Calculated properties

At the r²SCAN, for the best-conducting or the mean polarisation level, C40 NbSi2 (space group P6222) (remark: above a zero of ε1 at 0.81 eV that is too damped to count) shows a lowest plasmon energy for the electric field along the most conductive direction or averaged over directions of 20.38 eV.